DFT results

Task: estimate the PW6B95-D3(BJ)//ωB97X-D3(BJ) result for the reactant complex of the gas-phase abstraction Al(CH3CH(CH3)O)(CH3)2 + CF3 → Al(CH3CH(CH3)O)(CH2)(CH3) + CHF3 (doublet) (remark: not checked against measurements).
Answer: enthalpy at 298 K relative to the separated reactants -16.4 kJ/mol

Task: estimate the PW6B95-D3(BJ)//ωB97X-D3(BJ) result for the reactant complex of the gas-phase abstraction Ru(cymene)(chd) + OH → Ru(cyclo[CH2CHCHCHCHCH])(cymene) + H2O (doublet; chd: 1,3-cyclohexadiene, cymene: p-cymene) (remark: not checked against measurements).
Answer: enthalpy at 298 K relative to the separated reactants -143.8 kJ/mol

Task: estimate the PW6B95-D3(BJ)//ωB97X-D3(BJ) result for the reactant complex of the gas-phase protolysis Cu(hfac)(cod) + CH3OH → Cu(CH3O)(cod) + Hhfac (singlet; Hhfac: hexafluoroacetylacetone (enol), cod: 1,5-cyclooctadiene, hfac: hexafluoroacetylacetonate) (remark: not checked against measurements).
Answer: enthalpy at 298 K relative to the separated reactants -30.0 kJ/mol

Task: estimate the r²SCAN-D4//ωB97X-D3(BJ) result for the product complex of the gas-phase ligand exchange Ta((CH3)3CN)(N(CH3)2)3 + SiH2I2 → Ta((CH3)3CN)(N(CH3)2)2I + SiH2IN(CH3)2 (singlet) (remark: not checked against measurements).
Answer: enthalpy at 298 K relative to the separated reactants -136.2 kJ/mol

Q: What does ωB97M-V//ωB97X-D3(BJ) (ωB97X-V for some structures) give for the product complex of the gas-phase silylation Ni(dmap)2 + Si2H6 → Ni(SiH3)(dmap) + SiH3OCH(CH2N(CH3)2)(CH3) (singlet; dmap: 1-dimethylamino-2-propoxide) (remark: not checked against measurements; spin-contaminated)?
A: The enthalpy at 298 K relative to the separated reactants is -57.8 kJ/mol.

Task: estimate the PBE0-D3(BJ)//ωB97X-D3(BJ) result for an intermediate of the gas-phase ligand exchange Co(Me-amd)2 + AlCl3 → Co(Me-amd)Cl + Al(Me-amd)Cl2 (quartet, with both the old and the new bonds; Me-amd: N,N'-dimethylacetamidinate) (remark: not checked against measurements).
Answer: enthalpy at 298 K relative to the separated reactants -229.5 kJ/mol

Task: estimate the r²SCAN-D4//ωB97X-D3(BJ) result for a gas-phase ligand-exchange intermediate (reactants CoCl2 + SiH2Cl2, products CoHCl + SiHCl3) (quartet, with both the old and the new bonds, off the path) (remark: not checked against measurements).
Answer: enthalpy at 298 K relative to the separated reactants 23.3 kJ/mol

Task: estimate the ωB97M-V//ωB97X-D3(BJ) result for the initial complex formed between MoOCl3 and HCOOH in the gas phase before protolytic cleavage to MoO(HCOO)Cl2 and HCl (doublet) (remark: not checked against measurements).
Answer: enthalpy at 298 K relative to the separated reactants -91.2 kJ/mol

Q: What does r²SCAN-D4//ωB97X-D3(BJ) give for the pre-reaction complex of the gas-phase ligand exchange MoO2F2 + SiH(CH3)3 → MoH(O)2F + SiF(CH3)3 (singlet) (remark: not checked against measurements)?
A: The enthalpy at 298 K relative to the separated reactants is -21.1 kJ/mol.

Q: What does r²SCAN-D4//ωB97X-D3(BJ) give for the TaBr5·HN(CH3)2 adduct preceding gas-phase protolysis to Ta(N(CH3)2)Br4 and HBr (singlet) (remark: not checked against measurements)?
A: The enthalpy at 298 K relative to the separated reactants is -113.0 kJ/mol.

Q: What does r²SCAN-D4//ωB97X-D3(BJ) give for the initial complex formed between WO(CH3O)2F2 and CH3OH in the gas phase before protolytic cleavage to WO(CH3O)3F and HF (singlet) (remark: not checked against measurements)?
A: The enthalpy at 298 K relative to the separated reactants is -67.9 kJ/mol.

Task: estimate the PW6B95-D3(BJ)//ωB97X-D3(BJ) result for an intermediate of the gas-phase ligand exchange ScBr3 + Ga(CH3)3 → Sc(CH3)Br2 + Ga(CH3)2Br (singlet, with both the old and the new bonds) (remark: not checked against measurements).
Answer: enthalpy at 298 K relative to the separated reactants -121.6 kJ/mol

Q: What does PBE0-D3(BJ)//ωB97X-D3(BJ) give for an intermediate of the gas-phase reaction Ru(cyclo[CHCHCHCHN])(EtCp) + Si(NH2)4 → Ru(cyclo[CHCHCHCHN])(NH2) + Si(NH2)3(cyclo[C(CH2CH3)CHCHCHCH]) (singlet, with both the old and the new bonds; second reactant: a molecular model of an amino group; surface modeled: silicon nitride) (remark: not checked against measurements)?
A: The enthalpy at 298 K relative to the separated reactants is 190.4 kJ/mol.

Task: estimate the ωB97M-V//ωB97X-D3(BJ) result for an intermediate of the gas-phase ligand exchange MoOF4 + Al(N(CH3)2)3 → MoO(N(CH3)2)F3 + Al(N(CH3)2)2F (singlet, with both the old and the new bonds) (remark: not checked against measurements).
Answer: enthalpy at 298 K relative to the separated reactants -182.5 kJ/mol

Q: What does PW6B95-D3(BJ)//ωB97X-D3(BJ) give for the product complex of the gas-phase protolysis Mo((CH3)3CN)2(N(CH3)2)2 + H2O2 → Mo((CH3)3CN)2(N(CH3)2)(OOH) + HN(CH3)2 (singlet) (remark: not checked against measurements)?
A: The enthalpy at 298 K relative to the separated reactants is -87.4 kJ/mol.

Q: What does PW6B95-D3(BJ)//ωB97X-D3(BJ) give for an intermediate of the gas-phase ligand exchange Nb(CH3)3F2 + Al(CH3)3 → Nb(CH3)4F + Al(CH3)2F (singlet, with both the old and the new bonds) (remark: not checked against measurements)?
A: The enthalpy at 298 K relative to the separated reactants is -55.6 kJ/mol.

Task: estimate the PBE0-D3(BJ)//ωB97X-D3(BJ) result for the reactant complex of the gas-phase ligand exchange BHBr2 + BH3 → BH2Br + BH2Br (singlet) (remark: not checked against measurements).
Answer: enthalpy at 298 K relative to the separated reactants -124.1 kJ/mol

Task: estimate the PBE0-D3(BJ)//ωB97X-D3(BJ) result for the initial complex formed between InF3 and CH3CH2OH in the gas phase before protolytic cleavage to In(CH3CH2O)F2 and HF (singlet) (remark: not checked against measurements).
Answer: enthalpy at 298 K relative to the separated reactants -110.5 kJ/mol

Task: estimate the PBE0-D3(BJ)//ωB97X-D3(BJ) result for the reactant complex of the gas-phase ligand exchange Pt(CH3)2(cod) + AlI3 → Pt(CH3)(cod)I + Al(CH3)I2 (singlet; cod: 1,5-cyclooctadiene) (remark: not checked against measurements).
Answer: enthalpy at 298 K relative to the separated reactants -93.8 kJ/mol

Task: estimate the PBE0-D3(BJ)//ωB97X-D3(BJ) result for the reactant complex of the gas-phase insertion Ti(CH3)2Cp2 + SiH2 → Ti(SiH2CH3)(CH3)Cp2 (singlet) (remark: not checked against measurements).
Answer: enthalpy at 298 K relative to the separated reactants -72.8 kJ/mol

Task: estimate the PW6B95-D3(BJ)//ωB97X-D3(BJ) (ωB97X-V for some structures) result for the reactant complex of the gas-phase oxygen transfer Ru(cymene) + N2O → RuO(cymene) + N2 (triplet; cymene: p-cymene) (remark: not checked against measurements).
Answer: enthalpy at 298 K relative to the separated reactants -78.6 kJ/mol

Q: What does PW6B95-D3(BJ)//ωB97X-D3(BJ) give for the reactant complex of the gas-phase abstraction Ru(CH2CHCHCH2)(PhEt) + Br → Ru(cyclo[C(CH2CH2)CHCHCHCHCH])(CH2CHCHCH2) + HBr (doublet; PhEt: ethylbenzene) (remark: not checked against measurements)?
A: The enthalpy at 298 K relative to the separated reactants is -123.4 kJ/mol.

Task: estimate the PW6B95-D3(BJ)//ωB97X-D3(BJ) result for an intermediate of the gas-phase ligand exchange TaH3Cp2 + AlH3 → TaH4Cp + AlH2Cp (singlet, with both the old and the new bonds) (remark: not checked against measurements).
Answer: enthalpy at 298 K relative to the separated reactants -16.3 kJ/mol

Q: What does PBE0-D3(BJ)//ωB97X-D3(BJ) give for the initial complex formed between Ta(CH3)3Cl2 and SiCl2 in the gas phase en route to the insertion product Ta(SiCl3)(CH3)3Cl (singlet) (remark: not checked against measurements)?
A: The enthalpy at 298 K relative to the separated reactants is -19.3 kJ/mol.

Q: What does PW6B95-D3(BJ)//ωB97X-D3(BJ) give for the reactant complex of the gas-phase protolysis YCp3 + HCOOH → Y(HCOO)Cp2 + CpH (singlet) (remark: not checked against measurements)?
A: The enthalpy at 298 K relative to the separated reactants is -62.1 kJ/mol.

Task: estimate the PBE0-D3(BJ)//ωB97X-D3(BJ) result for a reaction intermediate (MoBr4 + SiF2 → Mo(SiBrF2)Br3, insertion, gas phase) (triplet, with both the old and the new bonds) (remark: not checked against measurements).
Answer: enthalpy at 298 K relative to the separated reactants -80.1 kJ/mol

Task: estimate the ωB97M-V//ωB97X-D3(BJ) result for the product-complex minimum on the gas-phase potential energy surface for the protolysis SiF3OCH3 + CH3OH → SiF2(OCH3)2 + HF (singlet) (remark: not checked against measurements).
Answer: enthalpy at 298 K relative to the separated reactants 0.5 kJ/mol

Task: estimate the r²SCAN-D4//ωB97X-D3(BJ) result for an intermediate minimum on the potential energy surface for the gas-phase oxidative addition RuCl4 + N2H4 → Ru(NH2)2Cl4 (singlet, with both the old and the new bonds) (remark: not checked against measurements; a ground state's spin is unsure; spin-contaminated).
Answer: enthalpy at 298 K relative to the separated reactants -123.5 kJ/mol

Q: What does PW6B95-D3(BJ)//ωB97X-D3(BJ) give for the gas-phase PtF6 + SiCl3 abstraction product complex before separation into PtF5 and SiCl3F (doublet) (remark: not checked against measurements; strong spin-orbit coupling is left out)?
A: The enthalpy at 298 K relative to the separated reactants is -547.9 kJ/mol.

Task: estimate the ωB97M-V//ωB97X-D3(BJ) result for the product complex of the gas-phase protolysis Al(CH3CH(CH3)O)(CH3)2 + CH3SH → Al(CH3S)(CH3)2 + CH3CH(CH3)OH (singlet) (remark: not checked against measurements).
Answer: enthalpy at 298 K relative to the separated reactants -57.2 kJ/mol

Task: estimate the PW6B95-D3(BJ)//ωB97X-D3(BJ) result for the reactant complex of the gas-phase oxidative addition Rh(C2H4)(acac) + PH3 → RhH(C2H4)(acac)(PH2) (singlet; acac: acetylacetonate) (remark: not checked against measurements).
Answer: enthalpy at 298 K relative to the separated reactants -167.8 kJ/mol

Q: What does ωB97M-V//ωB97X-D3(BJ) give for an intermediate of the gas-phase ligand exchange Pt(CH3)3Cp + AlCl3 → Pt(CH3)3Cl + AlCpCl2 (singlet, with both the old and the new bonds) (remark: not checked against measurements)?
A: The enthalpy at 298 K relative to the separated reactants is -88.1 kJ/mol.